Q: What does r²SCAN+rVV10 give for monoclinic Bi3CeS6 (P2_1/m, No. 11)?
A: The shear modulus μ is 20 GPa and the E is 53 GPa.

Task: estimate the DFT (r2SCAN) result for rhombohedral C2N2TaTi3 (R-3m, No. 166).
Answer: shear modulus μ 210 GPa and E 508 GPa

Q: What does r²SCAN+rVV10 give for triclinic Mo2N7Sr5 (P-1, No. 2)?
A: The shear modulus μ is 36 GPa and the E is 92 GPa.

Task: estimate the r²SCAN+U result for monoclinic Co3In2O8 (C2/m, No. 12).
Answer: shear modulus μ 76 GPa and E 201 GPa

Task: estimate the DFT (PBEsol) result for C14 Ni3SiTi2.
Answer: shear modulus μ 110 GPa and E 280 GPa

Task: estimate the r²SCAN+rVV10 result for trigonal GaK3O8V2 (P-3m1, No. 164).
Answer: shear modulus μ 40 GPa and E 99 GPa

Task: estimate the DFT (r2SCAN) result for orthorhombic Co2Gd2Hg (Cmmm, No. 65).
Answer: shear modulus μ 32 GPa and E 83 GPa

Q: What does r²SCAN+rVV10 give for trigonal In36ReSe17Te18 (P3m1, No. 156)?
A: The shear modulus μ is 16 GPa and the E is 41 GPa.